Calculated properties

Li7P3S11 (space group P-1, #2) was studied in r²SCAN shifted to the HSE06 gap, where its n (λ = 589 nm, E at 31° to a) equals 2.15, its 589 nm refractive index along an indicatrix axis inclined at 43° to b equals 2.15 and its principal refractive index at 589 nm (axis inclined 12° to c) equals 2.19.